| Crystal | System | Theory | Remark | Transition level above valence band of 4H-SiC (+2/+1) [eV] |
|---|---|---|---|---|
| ordinary carbon-carbon bond near the boundary between SiO2 and the polar faces of the 4H polytype of SiC (model 4) | 1.1 Å from the SiO2/4H-SiC(0001) Si-face interface (interface 1), on the 4H-SiC side | HISS | one site in one model; a metastable level in HSE06; the defect moves or rebonds away from this site; the same calculation in HSE06 missed its lab check | 1.22 |